DFT results

According to r²SCAN, N on C's site at the C core of the Frank partial of vacancy type in SiC (P63mc) (4H polytype, Burgers vector 1/4[0001], line along ⟨11-20⟩, fault plane (0001), lowest core structure found, one defect per 12.3 Å of line) (remark: this method missed its lab check in Si) has a binding energy to the dislocation (positive if they attract, charge +1) of 0.82 eV.